DFT results

At the DFT-r2SCAN level, Ni [Fm-3m] shows a Re(ε) at 633 nm of -13 and an imaginary part of the relative permittivity at 633 nm of 23.

At the DFT-r2SCAN level, PdCu₃Zn₄ [I4/mmm, no. 139] shows a Re(ε) at 633 nm of -16 and an imaginary part of the relative permittivity at 633 nm of 3.4.

According to DFT-r2SCAN, LaYRhZn [F4̄3m, no. 216] has a Re(ε) at 633 nm of -0.61 and an imaginary part of the relative permittivity at 633 nm of 9.2.

At the DFT-r2SCAN level, SrMg [Pm3̄m, no. 221] shows a Re(ε) at 633 nm of -3.9 and an imaginary part of the relative permittivity at 633 nm of 12.

At the DFT-r2SCAN level, CaFe₂Al [Pmma, no. 51] shows a Re(ε) at 633 nm of -3.4 and an imaginary part of the relative permittivity at 633 nm of 17.

According to DFT-r2SCAN, Mg₃Rh₅P₂ [P4/mbm, no. 127] has a Re(ε) at 633 nm of -3.5 and an imaginary part of the relative permittivity at 633 nm of 15.

At the DFT-r2SCAN level, Mg₂Ir₃Zn₃ [Amm2, no. 38] shows a Re(ε) at 633 nm of -5.2 and an imaginary part of the relative permittivity at 633 nm of 15.

According to DFT-r2SCAN, Hg₂Tl₆Sb [P6̄2m, no. 189] has a Re(ε) at 633 nm of -5.0 and an imaginary part of the relative permittivity at 633 nm of 33.

According to r2SCAN+rVV10, Sr₂Pd₂Bi [Immm, no. 71] has a Re(ε) at 633 nm of 6.5 and an imaginary part of the relative permittivity at 633 nm of 17.

At the DFT-r2SCAN level, Zr₂GeAs [R3̄m, no. 166] shows a Re(ε) at 633 nm of 13 and an imaginary part of the relative permittivity at 633 nm of 17.

According to DFT-r2SCAN, Zr3Ir7Si4 [C2/m] has a Re(ε) at 633 nm of 9.4 and an imaginary part of the relative permittivity at 633 nm of 21.

At the DFT-r2SCAN level, Ag₅Zn₂Sn [I4/mmm, no. 139] shows a Re(ε) at 633 nm of -19 and an imaginary part of the relative permittivity at 633 nm of 10.

At the DFT-r2SCAN level, La₂Pd₃Zn₆ [P6̄2m, no. 189] shows a Re(ε) at 633 nm of -12 and an imaginary part of the relative permittivity at 633 nm of 18.

At the DFT-r2SCAN level, La5Ru2Ir [I4/mcm] shows a Re(ε) at 633 nm of -3.9 and an imaginary part of the relative permittivity at 633 nm of 27.

At the DFT-r2SCAN level, Ca3Mg11 [Immm] shows a Re(ε) at 633 nm of -17 and an imaginary part of the relative permittivity at 633 nm of 11.

At the DFT-r2SCAN level, Sc₆In₂B [Fm3̄m, no. 225] shows a Re(ε) at 633 nm of -1.9 and an imaginary part of the relative permittivity at 633 nm of 15.